DFT results

Ir2CuZn in P4mm, (110) slab, 3.8 Å film by LDA => work function 4.64 eV
ZrCoGe in Pnma, (010) slab, 9.7 Å film by optPBE-vdW => work function 4.42 eV